r²SCAN run on monoclinic Y2Pt6P (C2/m, #12) finished: density of states within about 0.4 eV of the Fermi level = 0.353 states/eV per atom
v2-sregTM run on trigonal TiVInC (P-3m1, #164), neutral titanium vacancy (Vac_Ti), 32-atom simulation cell finished: density of states within about 0.4 eV of the Fermi level = 0.634 states/eV per atom
r2SCAN+D3(BJ)-ATM+SOC run on cubic MgRh2Si (Fm-3m, #225) (remark: doubtful) finished: density of states within about 0.4 eV of the Fermi level = 0.333 states/eV per atom
GGA-PBEsol run on tetragonal Sc4SiSe3 (I4/mmm, #139) finished: density of states within about 0.4 eV of the Fermi level = 0.397 states/eV per atom
PBEsol+D3(BJ) run on SrMg6Ga2 (P4/mmm), Al substituting for Mg (site 1 of 3), 1 in 24 finished: density of states within about 0.4 eV of the Fermi level = 0.400 states/eV per atom
PBEsol+D3(BJ) run on Si3C (P-3m1) finished: density of states within about 0.4 eV of the Fermi level = 0.191 states/eV per atom
GGA-PBEsol run on tetragonal Sc2VInN (P4/mmm, #123), neutral indium vacancy (Vac_In), 30-atom simulation cell finished: density of states within about 0.4 eV of the Fermi level = 0.693 states/eV per atom, spin polarisation near the Fermi level = -19.23 %, net spin moment of the cell = 7.56 μB, largest spin moment on one atom = 0.944 μB
HSE06 run on monoclinic Sc8FeCu2 (C2/m, #12), neutral scandium interstitial (Sc_i), 33-atom simulation cell finished: density of states within about 0.4 eV of the Fermi level = 0.466 states/eV per atom
BLYP run on trigonal Mg3FeAl9Si5 (P31m, #157), arsenic replacing silicon (As_Si) (site 2 of 2), substitution level 1/15 finished: density of states within about 0.4 eV of the Fermi level = 0.241 states/eV per atom
LDA run on monoclinic HfTi2SnS8 (C2/m, #12), antimony replacing sulfur (Sb_S) (next to 1 Hf and 2 Ti), substitution level 1/32 finished: density of states within about 0.4 eV of the Fermi level = 0.305 states/eV per atom
mBEEF run on hexagonal Ti3Ir2Zn3 (P-62m, #189), neutral zinc interstitial (Zn_i), 24-atom simulation cell finished: density of states within about 0.4 eV of the Fermi level = 0.538 states/eV per atom
GGA-PBEsol run on tetragonal La3Ga4Cl (I4/mcm, #140) finished: density of states within about 0.4 eV of the Fermi level = 0.414 states/eV per atom
MS0 run on hexagonal Y2SnN (P6_3/mmc, #194), carbon replacing nitrogen (C_N), substitution level 1/8 finished: density of states within about 0.4 eV of the Fermi level = 0.336 states/eV per atom
HSE06 run on IrCoZn6 (Pmm2), Ga substituting for Zn (site 1 of 4), 1 in 24 finished: density of states within about 0.4 eV of the Fermi level = 0.326 states/eV per atom
HSE06 run on tetragonal CrPt6Sb (P4/mmm, #123), neutral antimony vacancy (V_Sb), 32-atom simulation cell finished: density of states within about 0.4 eV of the Fermi level = 0.634 states/eV per atom, spin polarisation near the Fermi level = 25.94 %, largest spin moment on one atom = 3.223 μB
GGA-PBEsol run on tetragonal YIrAl4Si2 (P4/mmm, #123), germanium replacing aluminum (Ge_Al), substitution level 1/16 finished: density of states within about 0.4 eV of the Fermi level = 0.318 states/eV per atom